Calculated properties

1. wurtzite GaN, +1% [1-100] uniaxial strain: PBEsol a 3.203 Å, c lattice constant 5.175 Å, ρ_calc 6.089 g/cm^3, mean nearest-neighbour (NN) spacing 1.948 Å, distance from gallium to the closest atom in its first coordination shell 1.948 Å, d_max from Ga to its first coordination shell 1.953 Å; vs measured: unstrained GaN (P63mc): density = 6.1 g/cm³ (298 K); unstrained GaN (hexagonal, P63mc): a = 3.189, c = 5.185 Å